Task: estimate the r2SCAN result for the (110) surface of Ti2WO (space group P4/nmm).
Answer: workfunction 3.83 eV

Q: What does r2SCAN give for the AcRu2Ge2(101) surface (space group No. 129)?
A: The workfunction is 3.10 eV.

Task: estimate the r2SCAN result for the La2Zr3Ru2SnTe(001) surface (space group No. 129).
Answer: workfunction 3.26 eV

Q: What does r2SCAN give for the CeNbRu2(001) surface (space group No. 123)?
A: The workfunction is 2.22 eV.

Q: What does PBEsol give for the Pt2SnSi(011) surface (space group No. 11)?
A: The workfunction is 4.57 eV.

Q: What does r2SCAN+rVV10 give for the Ba10Ga4O(201) surface (space group No. 23)?
A: The workfunction is 2.35 eV.

Q: What does r2SCAN give for the VMo(310) surface (space group No. 221)?
A: The workfunction is 3.86 eV.

Task: estimate the r2SCAN result for the (112) surface of LaMgGe (space group P4/nmm).
Answer: workfunction 3.21 eV

Task: estimate the r2SCAN result for the FeCo2B(121) surface (space group No. 62).
Answer: workfunction 4.77 eV

Task: estimate the r2SCAN result for the Mn6SiB2(111) surface (space group No. 71).
Answer: workfunction 4.54 eV

Task: estimate the r2SCAN result for the Mo2ZnSi2(100) surface (space group No. 127).
Answer: workfunction 4.53 eV

Q: What does r2SCAN give for the (219) surface of Ta2NbW2Re4 (space group I4/mmm)?
A: The workfunction is 4.23 eV.

Task: estimate the r2SCAN result for the Mg3InN(111) surface (space group No. 221).
Answer: workfunction 4.13 eV

Q: What does r2SCAN give for the RuIr3O8(001) surface (space group No. 71)?
A: The workfunction is 5.97 eV.

Q: What does PBEsol give for the U3Hf5C8(100) surface (space group No. 12)?
A: The workfunction is 3.02 eV.

Q: What does r2SCAN give for the NiSi3(01-18) surface (space group No. 166) (nonmagnetic calculation)?
A: The workfunction is 4.65 eV.

Task: estimate the r2SCAN result for the Ni2Pt3(0001) surface (space group No. 166).
Answer: workfunction 5.06 eV

Task: estimate the r2SCAN result for the LaMg8(411) surface (space group No. 139).
Answer: workfunction 3.38 eV

Q: What does r2SCAN give for the Ca3InO(211) surface (space group No. 221)?
A: The workfunction is 2.82 eV.

Task: estimate the r2SCAN result for the B33 ZrAl(111) surface.
Answer: workfunction 4.14 eV

Task: estimate the r2SCAN result for the Sc2GeSe(101) surface (space group No. 141).
Answer: workfunction 3.70 eV

Task: estimate the r2SCAN result for the NbMnCo(103) surface (space group No. 74).
Answer: workfunction 4.37 eV

Task: estimate the r2SCAN result for the YZrRe2Os2(100) surface (space group No. 12).
Answer: workfunction 3.43 eV

Q: What does r2SCAN+rVV10 give for the BaCuN(112) surface (space group No. 131)?
A: The workfunction is 2.85 eV.